| compound | symmetry | system | theory | remark | formation energy [eV per atom] | experiment |
|---|---|---|---|---|---|---|
| Ba2MnS6U | Fm-3m, #225 | - | AM05 | doubtful: it includes the strain energy of another functional's geometry | -1.40 | - |
| GaNaO4Pb2 | I-42m, #121 | - | MACE-MPA-0 (machine-learned potential) | - | -1.48 | - |
| S4SnZr | C2/m, #12 | - | rev-vdW-DF2 | - | -1.04 | - |
| BaMn2O6Y | P4/mmm, #123 | - | DFT-PBEsol | - | -2.52 | - |
| GaPd5 | Pmmn, #59 | - | DFT (r2SCAN) | - | -0.33 | - |
| C4TiV2W | C2/m, #12 | - | DFT (LDA) | doubtful: it includes the strain energy of another functional's geometry | -0.49 | - |
| moly disilicide | P4/mmm, #123 | - | RPA@PBEsol | doubtful: it includes the strain energy of another functional's geometry | -0.03 | MoSi2 (I4/mmm): formation enthalpy -130 kJ/mol |
| FeHfO6Sr2 | Fm-3m, #225 | - | DFT (r2SCAN) | - | -2.94 | - |
| Sc4Sb2BiP | P-3m1 | - | BEEF-vdW | - | -0.95 | - |
| AuIr3 | P4/mmm, #123 | - | RPA@r2SCAN | - | 0.19 | - |
| Br5CuLi4 | R3m, #160 | - | PET-MAD-S 1.6 (machine-learned potential) | - | -1.55 | - |
| SSb4SeTe4 | Pm, #6 | - | rev-vdW-DF2 | - | -0.16 | - |
| CuLa2Ni4Si3 | P-4m2, #115 | - | MS1 | - | -0.55 | - |
| SbNO2Cl6 | Cmmm | - | DFT (r2SCAN) | doubtful: it includes the strain energy of another functional's geometry | -0.48 | - |
| GeSc2Te4 | I-4m2, #119 | - | AM05 | doubtful: it includes the strain energy of another functional's geometry | -0.78 | - |
| CSe2 | P42/mnm | started as P42/mnm | hybrid DFT (HSE06) | doubtful: it includes the strain energy of another functional's geometry | 0.73 | - |
| GeS3Sr2 | C2/c, #15 | - | rSCAN | doubtful: it includes the strain energy of another functional's geometry | -1.66 | - |
| Be3CdS4 | P-43m | - | MS-PBEl | - | -0.87 | - |
| AlC2GeW4 | P-6m2, #187 | - | PET-OMat-S (machine-learned potential) | - | 0.07 | - |
| Ga6NP3As2 | Pm | - | hybrid DFT (HSE06) | doubtful: it includes the strain energy of another functional's geometry | -0.38 | - |
| CdCu2Sc3 | P4/mmm, #123 | - | DFT (LDA) | - | -0.29 | - |
| Ag2BiIn5Ni2 | P3m1, #156 | - | DFT (r2SCAN) | - | 0.00 | - |
| CsKMgPb | Ama2 | - | PET-MAD-S 1.6 (machine-learned potential) | - | -0.22 | - |
| MnSe5Ta | P21/m, #11 | - | r2SCAN+rVV10 | not the ground state | -0.72 | - |
| MnNbO6Sr2 | I4/m, #87 | - | DFT-PBEsol | - | -2.76 | - |
| CrSiS3 | R-3 | - | DFT (LDA) | not the ground state; doubtful: it includes the strain energy of another functional's geometry | -0.73 | - |
| ScSeY | P4/nmm, #129 | - | SCAN | doubtful: it includes the strain energy of another functional's geometry | -1.18 | - |
| S2SnZn | P-3m1, #164 | - | PET-OMat-S (machine-learned potential) | - | -0.39 | - |
| C4MoTa3 | R-3m, #166 | - | PET-MAD-S 1.6 (machine-learned potential) | - | -0.53 | - |
| Al4HfZr | F-43m, #216 | - | hybrid DFT (HSE06) | doubtful: it includes the strain energy of another functional's geometry | -0.56 | - |
| Ag3CoNi12 | P4/mmm, #123 | - | DFT (r2SCAN) | doubtful: it includes the strain energy of another functional's geometry | 0.20 | - |
| PtAg3Au3In5 | P3m1 | - | DFT-PBEsol | - | -0.04 | - |